Computed values

* amorphous HfO2 with 6.7 OH/nm², acetic acid adsorbed, lateral cell area: 1.19 nm²: r2SCAN+rVV10 (remark: one patch of a glass that a learned potential made) Δμz of the cell on adsorption, with z along the outward normal and positive meaning positive end outward 0.13 e Å, ΔZPE for adsorption 0.02 eV, harmonic entropy change of adsorption, ΔS_ads(250 °C, 1 bar) -178 J/(mol K)
* gas-phase dissociation AlH2Me → AlHMe + H: B2GP-PLYP-D3(BJ)//ωB97X-D3(BJ) (remark: not checked against measurements) bond dissociation energy at 0 K 3.53 eV
* Er-doped polar orthorhombic HfO2 (Pca2₁) with Er on 6.25% of cation sites and charge-compensating vacancies on 1.56% of O sites, (001) layer biaxially strained by +2%, one Hf30Er2O63 quasirandom cell, no configurational averaging: r2SCAN+rVV10 (remark: not checked against measurements) mean strain-clamped static permittivity, electronic plus ionic 23.2, ε⊥ (static, normal to the film plane, fixed strain) 23.9, tr(ε∞)/3 4.66, static dielectric constant along the long a axis at fixed strain 19.9, κ along b (static, fixed strain) 25.8, static dielectric constant along the polar c axis at fixed strain 23.9
* amorphous SiO2 with 4.1 OH/nm², tricarbonyl(trimethylenemethane)ruthenium adsorbed on a full inhibitor layer of butyl(dimethylamino)dimethylsilane (bound by SiMe2(nBu)(NMe2) + H* → SiC6H15* + C2H7N; 2.1 per nm²), less one molecule per cell,, lateral cell area: 1.45 nm²: ωB97M-V//r2SCAN+rVV10 (remark: not checked against measurements; one patch of a glass that a learned potential made; the slab has a lower form) adsorption energy for molecular (undissociated) adsorption, negative if favorable -0.74 eV
* one In atom on free-standing monolayer 1H-MoS2 with a vacancy of one Mo and all its six S neighbours, where it lands, in a periodic sheet of 74 atoms: HSE06+rVV10 on r2SCAN+rVV10 geometries absolute HOMO level on the vacuum scale, atom side -6.19 eV, energy of the lowest unoccupied state referenced to the atom-side vacuum level -5.34 eV
* the gas-phase dissociative ionization e⁻ + SiH2(iPr) → SiH2⁺ + iPr + 2 e⁻: B2GP-PLYP-D3(BJ)//ωB97X-D3(BJ) (remark: not checked against measurements) thermodynamic threshold energy at 0 K 11.37 eV
* gas-phase dissociation ZrCl3(NEt2)⁻ → ZrCl2(NEt2)⁻ + Cl: ωB97M-V//ωB97X-D3(BJ) (remark: not checked against measurements) fragmentation energy at 0 K 5.32 eV
* glassy InGaZnO4, O atom (neighbours Ga at 1.90 Å (which has 5 O), Zn at 2.01 Å (5 O), In at 2.12 Å (6 O), Zn at 2.44 Å (4 O), In at 2.64 Å (6 O); 2.62 Å from the defect) at interstitial H (charge -1; as H on metal; nearest metals Zn at 1.6 Å, In at 2.1 Å, Zn at 2.8 Å, In at 3.0 Å and Ga at 3.3 Å): r2SCAN (remark: such values missed their lab check; a learned potential made the glass; usually not the lowest form at this charge; the sign means little, as η is near 1) C_Q (e²qQ/h) of ¹⁷O 2.80 MHz, EFG asymmetry parameter η 0.98
* reactant complex of the gas-phase protolysis Ni(tmeda)Cl2 + CH3OH → Ni(tmeda)(CH3O)Cl + HCl, triplet; tmeda: tetramethylethylenediamine: ωB97X-D3(BJ) ΔS(298 K, 1 bar) relative to separated reactants -168.0 J/(mol K), Hirshfeld fragment charge (first reactant) -0.09 e, net spin population on the first reactant fragment 1.96
* Se-site As in free-standing 2H-WSe2 single layer: r2SCAN+rVV10 equilibrium charge state at midgap -1 e
* outward diffusion of H at the stepped Mo(321) surface, the most weakly bound atom of an adsorbed layer of 10.8 H atoms/nm² (6 per cell), with the others left on the surface, from its most stable site up to 2.15 Å deep to that on the surface: RPBE on rescaled rev-vdW-DF2 geometries (remark: not checked against measurements; a lower route may have been missed) overall activation barrier Ea (not ZPE-corrected) 0.25 eV
* non-crystalline In–Ga–Zn oxide with [In]:[Ga]:[Zn] = 2:2:1, Ga atom (bonded to 4 O; 3.68 Å from the defect) at interstitial H (charge +1; as a hydroxyl; nearest metals Zn at 2.3 Å, In at 2.5 Å, Zn at 2.6 Å, In at 2.6 Å and In at 2.8 Å): HSE06 on r2SCAN geometries (remark: such values missed their lab check; a learned potential made the glass) C_Q(⁷¹Ga) -12.6 MHz
* amorphous Ta50Si20N30 with one Ta atom replaced by Na, averaged over the different sites: r2SCAN (remark: not checked against measurements; a learned potential made the glass; only 2 sites gave a value; sites were chosen for an easy hop of the host's atom) migration barrier into a neighboring Ta vacancy 0.42 eV, activation energy of the vacancy hop relative to that of Ta itself (difference in barriers minus vacancy binding) -1.73 eV
* amorphous Si3N4 with surface densities of 4.3 NH2 and 4.3 NH per nm², tetrakis(tert-butoxo)hafnium adsorbed on a full inhibitor layer of acetylacetone (enol) (bound by Hacac + NH2* → C5H7O2* + NH3; 3.4 per nm²), lateral cell area: 1.16 nm²: transition-state theory on r2SCAN+rVV10 (remark: not checked against measurements; crowded by its periodic images; one patch of a glass that a learned potential made; the slab has a lower form; with estimated vibrations) kB T² d ln k_des/dT for molecular desorption at 250 °C 0.89 eV, log10 of the pre-exponential factor for molecular desorption in s⁻¹ at 250 °C 20.8, log10 of the rate constant for non-dissociative desorption in s⁻¹ at 150 °C 10.2, log10 of the rate constant for non-dissociative desorption in s⁻¹ at 250 °C 12.2
* amorphous Al2O3 with 7.2 OH groups/nm², In atom (in C2H6In; bonded to 2 C, and to 2 O of the surface) of reacted InMe3 (split into C2H6In (on O) and CH3 (on Al)), areal coverage of 0.90 per square nanometer: r2SCAN ΔSCF on r2SCAN+rVV10 geometries (remark: not checked against measurements; one small patch, and a learned potential made the glass; the surface is metastable, as it has a lower form; other products may be lower) In 3d5/2 binding energy shift relative to In bonded to 3 C in gas-phase trimethylindium -0.73 eV, initial-state part of the In 3d5/2 shift (relative to In bonded to 3 C in gaseous InMe3) 0.19 eV, final-state (screening) part of the In 3d5/2 shift (relative to In bonded to 3 C in gaseous InMe3) -0.92 eV
* non-crystalline In–Ga–Zn oxide with [In]:[Ga]:[Zn] = 1:3:2, O atom (bonded to 1 In, 1 Ga and 1 Zn at 1.83 to 2.06 Å), pristine, quenched model 3: r2SCAN (remark: such values missed their lab check; a learned potential made the glass) C_Q (e²qQ/h) of ¹⁷O 4.73 MHz, EFG asymmetry parameter η 0.65
* Si(100)-(2×1), with one H on each dimer atom, reaction Si-H* + Mo(MeCp)(CO)2(NO) → Si-Mo(CO)2(NO)* + MeCpH (Mo(MeCp)(CO)2(NO) = dicarbonyl(methylcyclopentadienyl)(nitrosyl)molybdenum), 1.18 nm² cell, gas at 10 Pa: transition-state theory on HSE06-D3(BJ)//r2SCAN+rVV10 (remark: r2SCAN+rVV10 missed its lab check on sticking probabilities; with estimated vibrations) log10(k/s⁻¹) from the adsorbed state at 250 °C -7.1
* the gas-phase dissociative ionization e⁻ + Mo(CO)2(NO) → Mo(CO)2⁺ + NO + 2 e⁻: ωB97M-V//ωB97X-D3(BJ) (remark: not checked against measurements; unsure, as CCSD(T) disagrees) thermodynamic threshold energy at 0 K 9.07 eV
* monoclinic Ga2O3, Sn on the Ga site, Wyckoff letter i, multiplicity 4, first shell of 6 O, mean neighbour distance 2.00 Å, atoms exchanged with the pure elements: rev-vdW-DF2 with HSE06 band edges (remark: not checked against measurements) defect formation enthalpy with the Fermi energy at midgap 0.24 eV, thermodynamically stable charge state at EF = E_VBM + Eg/2 1 e
* an N dangling bond (backed by two Si and one Ga) near the interface of Si3N4 on the polar faces of GaN, 1.4 Å into the amorphous Si3N4 from interface 1, the Ga face, (0001), of GaN against Si3N4, total charge +1, reaction: N-H + H on an anion → bare N + H2: r2SCAN + harmonic transition-state theory (remark: one path at one site in one model; only H's modes are counted; no tunnelling; not checked against measurements) KIE (kH/kD) of the forward reaction at 125 °C 7.6, KIE (kH/kD) of the forward reaction at 400 °C 3.1, factor by which the reverse reaction is faster with hydrogen than with deuterium at 125 °C 1.9, factor by which the reverse reaction is faster with hydrogen than with deuterium at 400 °C 1.8
* otherwise H-covered Si(001)-2×1, reaction Br* + H* → HBr(g) (recombinative desorption) at the two atoms of one dimer (Ge-Br and Ge-H), 2.36 nm² cell: transition-state theory on RPBE//r2SCAN+rVV10 (remark: r2SCAN+rVV10 missed its lab check on barriers; the products lie above the transition state; the saddle may be that of another motion) decadic logarithm of the kinetic constant for passing over the barrier, k in s⁻¹, at 400 °C 1.4, decadic logarithm of the kinetic constant for passing over the barrier, k in s⁻¹, at 600 °C 4.4, decadic logarithm of the kinetic constant for passing over the barrier, k in s⁻¹, at 800 °C 6.3, decadic logarithm of the kinetic constant for passing over the barrier, k in s⁻¹, at 1000 °C 7.5
* amorphous Ga-Zn oxide (Ga:Zn = 5:1), O atom (bonded to 2 Ga and 1 Zn; 3.52 Å from the defect) at interstitial H (charge -1; as a hydroxyl; nearest metals Ga at 2.3 Å, Zn at 2.4 Å, Ga at 2.5 Å, Ga at 2.6 Å and Ga at 2.7 Å): LAK on r2SCAN geometries (remark: such values missed their lab check; a learned potential made the glass; metals trap two of the electrons, and in HSE06 such forms are almost never as stable as charge +1; includes a lasting rearrangement of the glass) C_Q (e²qQ/h) of ¹⁷O 4.12 MHz
* pristine RuAl (110) facet, surface Ru atom (bonded to 6 Al and 4 Ru, and to Br of the adsorbate; 0.1 Å above the adsorbate-free surface's top heavy atom; one of 4 alike) beside intact adsorbed TiBr4, areal coverage of 1.00 per square nanometer: r2SCAN ΔSCF on r2SCAN+rVV10 geometries (remark: its lab check passed, but had no case like this; partly dissociated, with a bond stretched by over 18%; at best metastable, as a reacted form is lower) Ru 3d5/2 CLS relative to the substrate component -0.04 eV, initial-state component of the Ru 3d5/2 binding energy shift with respect to the substrate line 0.09 eV, final-state relaxation term in BE(Ru 3d5/2) − BE(substrate Ru 3d5/2) -0.13 eV
* CH3C(O)2CHC(CH)O + O → CH3C(O)2CC(CH)O + OH reaction with all species adsorbed on Ru(10-15): RPBE//rev-vdW-DF2 ΔE‡ from the separately adsorbed reactants 1.94 eV